tetragonal Cu4ScZr3 [P4/mmm]
functional: r2SCAN-L
electronic DOS in a window of about ±0.2 eV centered on the Fermi energy: 1.187 states/eV per atom

hexagonal AsAuC2Ta4 [P-6m2]
functional: PET-OMat-S (machine-learned potential)
lowest ω_opt(Γ) (< 0 if imaginary): 61.83 cm-1

monoclinic In6PtRh7Sc2 [Pm]
functional: HSE
ΔH_f: -0.87 eV/atom

Nb3Si2 [P4/mbm], Ir substituting for Nb (6-fold site), 1 in 18
functional: HISS
electronic DOS in a window of about ±0.4 eV centered on the Fermi energy: 0.359 states/eV per atom

monoclinic N3Ti2V [P2_1/m], (010) surface plane, 4.4 Å slab
functional: r²SCAN
work function: 3.42 eV

NdNiSb2 [P4/nmm]
functional: GGA-PBEsol
mean atomic volume: 22.4 Å³ per atom

LaAu2ZnGa2 [P-3m1], (11-20) surface, 8.7 Å film
functional: PET-MAD-S 1.6 (machine-learned potential)
surface energy: 1.01 J m⁻²

cubic MnPd7 [Fm-3m], neutral missing Pd atom (VPd) (next to 12 Pd), 32-atom supercell
functional: GGA-PBEsol
remark: not the ground state
average nearest-neighbor outward relaxation at the defect site: -0.037 Å
largest atomic shift in the host crystal: 0.037 Å

monoclinic CsO8P2Ta [C2/m], neutral missing Cs atom (VCs), 48-atom supercell
functional: GGA-PBEsol
largest atomic spin magnetic moment: 0.065 Bohr magnetons

trigonal Pt2SSe7Ti2 [P3m1], neutral missing Pt atom (VPt) (site 2 of 2), vs. pure elements, 36 atoms/cell
functional: LDA
remark: doubtful: it includes the strain energy of another functional's geometry
formation energy E_f: 3.20 eV

trigonal AgCuMg3Y3Zn [P3], substitutional Sn impurity at the Zn site (SnZn), 1/6 substitution
functional: r²SCAN
lattice parameter along the a axis: 7.554 Å
cell parameter along the c axis: 4.128 Å
average distance from the dopant site to its 9 nearest neighbors: 3.086 Å
change in average atomic volume: 0.656 %

scheelite-type BaO4W, substitutional Na impurity at the W site (NaW), 1/8 substitution
functional: HSE
remark: doubtful: it includes the strain energy of another functional's geometry
substitutional energy: 14.23 eV

hexagonal SrZn2 [P6_3/mmc], (10-10) surface plane, 10.0 Å slab
functional: r²SCAN
work function: 2.39 eV

tetragonal Co5Si3U [P4/mmm]
functional: GGA-PBEsol
largest atomic spin magnetic moment: 1.389 Bohr magnetons

tetragonal AsGe3La2Pd4 [P4mm], neutral antisite As on the Ge sublattice (AsGe) (site 3 of 3), vs. pure elements, 30 atoms/cell
functional: rVV10
remark: doubtful: it includes the strain energy of another functional's geometry
formation energy E_f: -0.04 eV

orthorhombic AlC4Ga2GeTa8 [Imm2]
functional: r²SCAN
calculated E_gap: 0.00 eV

rhombohedral AlGa6P7 [R3m]
functional: r²SCAN
lattice parameter along the a axis: 3.858 Å
cell parameter along the c axis: 66.14 Å

rhombohedral AuBrCa2O2 [R-3m], (11-20) surface plane, 9.4 Å slab
functional: HSE
calculated min. direct gap: 3.467 eV

monoclinic BaIS [C2/m], (010) surface plane, 9.5 Å slab
functional: HSEsol+SOC
calculated E_gap: 2.53 eV

H3CdSI3 [P1]
functional: GAM
conduction-band effective mass: 0.29 mₑ

rhombohedral S6SnTiZr [R3]
functional: rVV10
bulk modulus K: 36 GPa

tetragonal SSnTe [I4_1md], neutral antisite Te on the Sn sublattice (TeSn), 24-atom supercell
functional: LDA
electronic DOS in a window of about ±0.4 eV centered on the Fermi energy: 0.354 states/eV per atom

FeSi-type AlPt
functional: GGA-PBEsol
bulk modulus K: 203 GPa

monoclinic Ca2CuPd2 [C2/m], substitutional Pt impurity at the Pd site (PtPd), 1/12 substitution
functional: HSE
electronic DOS in a window of about ±0.4 eV centered on the Fermi energy: 0.277 states/eV per atom